Crystal; Symmetry; Case; Method; Remark; Result
monoclinic hafnium(IV) oxide; -; Cu-In pair (Cu(i)–In(Hf)), charge -1, spin 1/2, about C1 symmetry, nucleus: Hf with 7 O at 2.07 to 2.28 Å and 1 Cu at 2.69 Å, 2.69 Å from the atom with the most spin; HSE06; this charge is never the stable one; "N↑ − N↓ in the atom's Voronoi cell 0.098 electrons; Ns↑ − Ns↓ in the atom's PAW sphere 0.001 electrons; integrated p spin density inside the atomic PAW sphere 0.002 electrons; integrated d spin density inside the atomic PAW sphere 0.083 electrons"
hydroxylated anatase TiO2(001) surface (4.7 terminal OH/nm²); -; "surface Ti atom (bonded to 5 O, and to O of the adsorbate; 1.6 Å below the adsorbate-free surface's top heavy atom) beside the adsorbed product of the step OH* + HCOOH → O2CH* + H2O, adsorbed at a surface density of 0.78 × 10¹⁴ per cm²"; r²SCAN ΔSCF on r²SCAN+rVV10 geometries; "the real surface's full reconstruction is left out; its calibration, in a metal, may not carry over; the product may have lower forms; less sure for a transition metal in a compound"; Ti 2p3/2 core-level binding energy (CLBE, from the surface's pre-adsorption vacuum level, aligned to one measured peak) 463.62 eV
clean AlN(10-10); -; reaction MeOH → OMe* + H* (dissociative adsorption), cell cross-section 0.93 nm² parallel to the surface; r²SCAN+rVV10; -; "d(H-N) of the new bond, product 1.02 Å; d(O-Al) of the new bond, product 1.71 Å"
amorphous In-Zn-O with In:Zn = 1:1; -; "In atom (bonded to 5 O; to 4 O without the defect; 2.53 Å from the defect) at an O vacancy holding two H (charge +2; as one H on metal and a hydroxyl; the missing O was bonded to 3 In; nearest metals In at 1.9 Å, In at 2.3 Å, In at 2.7 Å, Zn at 3.3 Å and Zn at 3.4 Å)"; LAK on r²SCAN geometries; "such values missed their lab check, which had only other elements; a learned potential made the glass; includes a lasting rearrangement of the glass"; QCC C_Q for In-115 -271 MHz
pristine β-Ga2O3(010); -; Si atom (bonded to 3 C and N) of intact adsorbed SiMe3(NMe2), adsorbed at a surface density of 0.73 × 10¹⁴ per cm²; PBEsol ΔSCF on r²SCAN+rVV10 geometries; "not checked against measurements; the surface is metastable, as it has a lower form"; Si 2p3/2 core-level shift (CLS) referenced to Si with one N and 3 C neighbors in the free SiMe3(NMe2) molecule 1.02 eV
free-standing (101) slab of polar orthorhombic (Pca21) Hf0.5Zr0.5O2 with 8 cation layers; -; polarization along the c axis, alternating Hf/Zr layers, coverage of 3 HCl per 37 Å² on each surface; r²SCAN+rVV10; "not checked against measurements; it may have no barrier to the lower form; only metastable"; percent change in the distance between cation planes 7 and 8 with respect to the bulk (counting from the positively polarized surface) 5.4 %
monoclinic zirconium(IV) oxide; P2_1/c; O-Cl pair (O(i)–Cl(O)), charge -2, spin 1/2, on the O site with 3 Zr at a mean 2.09 Å, about C1 symmetry, nucleus: Cl with 4 Zr at 2.46 to 2.79 Å and 6 O at 2.52 to 2.81 Å, part of the defect, 2.48 Å from the atom with the most spin; HSE06; "the isotropic part lacks core polarization; in a test radical the isotropic part was over 25% off the all-electron value"; "a_iso(³⁵Cl) -3.81 MHz; ³⁵Cl dipolar hyperfine constant T (A∥ = a_iso + 2T) -0.45 MHz"
gallium mononitride (GaN); -; Cd-Cd pair (Cd(Ga)–Cd(Ga)), charge -1, spin 1/2, about Cs symmetry, nucleus: Ga with 4 N at 1.92 to 1.96 Å, 4.59 Å from the atom with the most spin, mean of 2 alike; r²SCAN on HSE06 geometries; "the isotropic part lacks core polarization; in a test radical the isotropic part was over 25% off the all-electron value"; "isotropic hf interaction constant a of ⁶⁹Ga -22.6 MHz; anisotropic part (A∥ − a_iso)/2 of the ⁶⁹Ga hyperfine interaction 0.81 MHz"
zinc blende SiGe; -; H-vacancy pair (H(i)–V(Si)), ordered alloy, total magnetic moment 1 μB for q = 0 and 2 μB for q = -1; HISS; "the spin is unsure; the carrier changes its orbital on the way; from an extrapolated curve; such barriers missed their lab check, and real ones can be far lower"; "height of the crossing point above the initial-state minimum in the configuration coordinate diagram, electron capture at q = 0 0.69 eV; classical barrier for hole capture at charge state -1 (configuration-coordinate diagram) 0.32 eV"
Mo(110) covered by half a monolayer of O in 3-fold hollow sites with (2×1) periodicity; -; band of the antisymmetric C-H stretch of CH3 bonded to N (3 modes per cell) at the reacting site after the step SiMe3(NMe2) → SiMe3* + NMe2*, cell covering 1.1 square nanometres; rev-vdW-DF2; "not checked against measurements; the product may have lower forms"; infrared band strength per cell for out-of-plane polarisation 6.3 km/mol
isolated neutral Os–Tl diatomic system; -; lowest-energy electronic solution found, vs. two non-interacting atoms; scalar-relativistic ωB97M-V; "not checked against measurements; lacks spin-orbit coupling, which matters here"; "interatomic potential energy U(r) at r = 2 Å 3.359 eV; interatomic potential energy U(r) at r = 2.2 Å 0.087 eV; interatomic potential energy U(r) at r = 2.4 Å -1.276 eV"
α-cristobalite SiO2(101) with 4.9 single silanols per nm²; -; band of the Hf-Cl stretch of Cl bonded to Hf (2 modes per cell) at the reacting site after the step O-HfCl3* + H2Se → O-HfCl2(SeH)* + HCl (earlier: HfCl4 binds at O-H and loses Cl as HCl), 1.6 nm² cell; r²SCAN+rVV10; the product may have lower forms; "⟨d⟩ of the stretching bonds 2.343 Å; Cartesian interatomic force constant along the bond 13.0 eV/Å²"
aqueous W–O cleavage reaction between NH2OH (reacting at its O site) and WO2(OH)-OWO2OH (a molecular model of WO3); -; 3 extra explicit H2O, [etchant] = 1 M, incoming ligand coordinates to the metal first; r²SCAN-D4/SMD//B3LYP-D4; "this method missed its lab check; the metal has fewer neighbors than in many solids, so may react far more easily than its film; the metal may hold too few waters; ωB97M-V's barriers on metals are below measured ones; forms with a further bridge, which can be much lower, were left out"; "ΔG‡ at 25 °C (maximum rise in G from the reactants or any prior minimum) 39.4 kJ mol⁻¹; log10(k_Eyring/s⁻¹) per bond at 25 °C with 1 mol/L etchant 5.9"
H/Si(110) (H-capped everywhere but the reacting site); -; band of the bend of SiH bonded to Ge and two Si (2 modes per cell) beside the reacting site before the step AsH3(g) → AsH2* + H* (at two bonded surface atoms (bare Ge and bare Ge)), cell covering 1.3 square nanometres; PBEsol; -; ω_harm (intensity-weighted mean) 578 cm⁻¹
the aqueous cleavage of the Si-N bond of Si(NH2)F2-N(SiH3)2 (a cluster model of silicon nitride) by HF with HCl; -; 3 further explicit waters, etchant at 1 mol/L, its parts already together, associative path; r²SCAN-D4/SMD//B3LYP-D4; "this method missed its lab check; a structure keeps a stray imaginary mode"; ΔG of TS5 (Si–N cleavage) vs. separated reactants at 25 °C -55.4 kJ mol⁻¹
Co(tmeda)Cl2 adsorbed on Co/Si-terminated CoSi(100) precovered with 10.2 H per nm²; -; 1.56 nm² cell, tmeda: tetramethylethylenediamine; optB88-vdW//rev-vdW-DF2; the same calculation in rev-vdW-DF2 missed its lab check on clean surfaces; "energy of adsorption (negative = exothermic) -1.36 eV; shift in adsorption energy vs. the clean surface (positive if weaker) 2.30 eV"
aluminium (Al); Fm-3m; Pd randomly substituted for Al, 2.9 for every 100 atomic sites of the perfect crystal; PBEsol; -; DOS at EF 0.40 states/(eV atom)
surface reaction CHCHO_ads → HCO_ads + CH_ads over Ir(100); -; -; harmonic transition-state theory on RPBE//rev-vdW-DF2; -; "log10 of the forward rate constant in s⁻¹ at 200 °C 4.3; log10 of the forward rate constant in s⁻¹ at 300 °C 5.9; log10 of the forward rate constant in s⁻¹ at 400 °C 7.0; 300 °C reverse rate constant per site at unit coverages, log10(k/s⁻¹) -0.1"
atomic Ir adsorbed on Al/Ir-terminated IrAl(110) precovered with 5.9 Al(CH3) per nm²; -; 1.02 nm² cell; r²SCAN+rVV10//rev-vdW-DF2; the same calculation in rev-vdW-DF2 missed its lab check on clean surfaces; "ΔEf (reference: Ir(s)) -0.11 eV; shift in adsorption energy vs. the clean surface (positive if weaker) -1.93 eV"
reaction Ru(EtCp)(dmpd)* → Ru(dmpd)* + (EtCp)* on Ru(0001) precovered with 7.5 CO per nm²; -; 1.59 nm² cell, dmpd: 2,4-dimethylpentadienyl; rev-vdW-DF2; "this method missed its lab check on clean surfaces' barriers; a lower path may have been missed; the saddle is mainly another motion than the bond's breaking"; activation energy from the adsorbed reactant 0.90 eV
rutile germanium(IV) oxide; -; Cd dopant on a Ge site (Cd(Ge)), lowest-energy configuration for each charge state; HSE06; "the supercell may bias an open shell's anisotropy; not checked against measurements"; "Fermi level above EV at which the stable charge state changes between -1 and -2, for a hydrostatic volume change of -1.5% 1.515 eV; Fermi level above EV at which the stable charge state changes between -1 and -2, for a hydrostatic volume change of +1.5% 1.398 eV; (-1/-2) charge transition level above the VBM at -2% biaxial strain in the (001) plane 1.497 eV; (-1/-2) charge transition level above the VBM at +2% biaxial strain in the (001) plane 1.434 eV; (-1/-2) charge transition level above the VBM at -1% strain under uniaxial stress along [100] 1.467 eV; (-1/-2) charge transition level above the VBM at +1% strain under uniaxial stress along [100] 1.458 eV"
clean RuO2(110) surface; -; ordered monolayer of the sulfonic acid C8H18O3S (R-SO3H → RSO3* + H*, R = octyl, H* on a surface anion), molecular coverage 3.4 nm⁻², 2 per periodic cell; BEEF-vdW on rev-vdW-DF2 geometries; "not checked against measurements; r2SCAN+rVV10's magnetism here may be an artefact; without spin, though the layer may be magnetic"; energy change per molecule on reaction of the gas with the uncoated surface (negative if energy is released) -2.51 eV
pristine β-Si3N4(10-10); -; "surface N atom (bonded to 3 Si; 2.0 Å below the adsorbate-free surface's top heavy atom; N-Si 1.74 to 1.76 Å) beside intact adsorbed aniline, adsorbed at a surface density of 0.76 × 10¹⁴ per cm²"; HSE06 ΔSCF on r²SCAN+rVV10 geometries; "its lab check passed, but had no case like this; at best metastable, as a reacted form is lower; a bond of the surface opens"; "N 1s core-level binding energy (CLBE, from the surface's pre-adsorption vacuum level, aligned to one measured peak) 403.07 eV; XPS chemical shift of N 1s from the substrate component -0.52 eV"
amorphous In-Ga-Zn oxide (In:Ga:Zn = 1:1:2); -; O atom (bonded to 1 In, 1 Ga and 2 Zn at 1.87 to 2.18 Å), defect-free, quenched sample 7; r2SCAN; "such values missed their lab check; a learned potential made the glass"; "¹⁷O quadrupole coupling constant (C_Q) -3.05 MHz; EFG asymmetry parameter η 0.57"
the aqueous cleavage of the Ge-Si bond of GeH2(SiH3)-SiH3 (a cluster model of SiGe) by F⁻; -; 6 further explicit waters, etchant at 1 mol/L, direct path with no adduct; r²SCAN-D4/SMD//B3LYP-D4; "this method missed its lab check; the change with temperature is unreliable; rough, as its top isn't a saddle; ωB97M-V's barriers for Ge and SiGe are far above those from measured etch rates"; log10(k_Eyring/s⁻¹) per bond at 80 °C with 1 mol/L etchant -13.5
tungsten on Al sites in the RuAl(110) / Ti-terminated TiN(111) coincidence interface; -; interfacial solute density of one atom per 1.64 nm², 13:21 surface cells in coincidence at 11.3°, TiN side strained by 1.7% and -1.2%; PBEsol; "the same calculation in r2SCAN missed its lab check; an idealized interface, with no sites tried inside the TiN; the conductor would break within itself first"; free-surface minus interface segregation energy per solute atom (Rice-Wang, negative = embrittling), with the solute on the RuAl fracture surface -0.20 eV
a-SiO2 (1 OH per 6 Si, Si36O75H6 supercell); -; reaction Si-OH + HBr → Si-Br + H2O of one molecule with one Si-OH bond, for one reaction site picked to give a low-energy transition state, where O joining 1 H and 1 Si at 124° is displaced from Si bonded to 4 O, breaking a 1.62 Å bond; r²SCAN+rVV10; "this method missed its lab check on reaction energies; the glass is a bond-switching model"; "Gibbs energy of reaction ΔrG (25 °C, by-product as a free gas, all partial pressures 1 bar) 0.24 eV; Gibbs energy of reaction ΔrG (400 °C, by-product as a free gas, all partial pressures 1 bar) 0.22 eV; Gibbs energy of reaction ΔrG (900 °C, by-product as a free gas, all partial pressures 1 bar) 0.20 eV"
gallium monoarsenide (GaAs); F-43m; Cu_Ga at the As core of the vacancy-type Frank partial, b = 1/3⟨111⟩, line direction ⟨110⟩, stacking fault on (111), lowest-energy core structure found, one defect per 16.0 Å of dislocation line; dielectric-dependent r²SCAN hybrid on r²SCAN geometries; the same calculation in r2SCAN missed its lab check in Si; defect–dislocation interaction energy at EF = Eg/2 above the VBM, attraction counted as positive, charge 0 at the core and -2 in bulk 1.03 eV
interstitial O in loosely packed, low-density amorphous InGaZnO4 (5.53 g/cm³); -; site hosting a peroxo group at defect charge 0, one O bound to two In (2.29, 2.29 Å) and the other to three In (2.12, 2.22, 2.31 Å); HSE06; "a learned potential made the glass; not checked against measurements, and a related check on crystals missed; a single hole may be bound too weakly; one site in one model; a lower form exists"; "(-1/-2) defect level below the bottom of the conduction band 1.42 eV; (-1/-2) defect level above the top of the valence band 0.96 eV"
diamond(100)-(2×1), with one H on each dimer atom, after replacing 1.0 H per nm² by Cl; -; reaction H(surface) + 1/2 Cl2(g) → Cl(surface) + 1/2 H2(g), simulation cell with a 1.01 nm² cross-section parallel to the surface; RPBE//r²SCAN+rVV10; r2SCAN+rVV10 missed its lab check on metals; average ΔE of reaction over the coverage range from zero to the present coverage 0.02 eV
a-InGaZnO (In:Ga:Zn = 2:1:1); -; "O atom (bonded to 3 In and 1 Ga; 2.89 Å from the defect) at interstitial H (charge -1; as a hydroxyl; nearest metals Ga at 2.2 Å, Zn at 2.3 Å, In at 2.4 Å, In at 3.0 Å and In at 3.0 Å)"; r2SCAN; "not checked against measurements; a learned potential made the glass; it may ionize in a larger cell; metals trap two of the electrons, and in HSE06 such forms are almost never as stable as charge +1; without the cell's charged background, about 0.2 eV higher per unit of positive charge; with the core hole its sign may differ"; "initial-state contribution to the O 1s binding energy shift from the average over O atoms in the defect-free film -0.15 eV; change in the atom's initial-state O 1s binding energy on introducing the defect -0.05 eV"
hexagonal lanthanum sesquioxide; -; Cu dopant on a La site (Cu(La)), charge +1, spin 1/2, about C1 symmetry, nucleus: La with 7 O at 2.29 to 2.70 Å, 2.68 Å from the atom with the most spin; PBEsol on HSE06 geometries; "a lower, rearranged state exists; the isotropic part lacks core polarization"; "isotropic HFCC for lanthanum-139 -27.1 MHz; anisotropic ¹³⁹La hyperfine coupling constant b (A∥ = a + 2b) 23.7 MHz"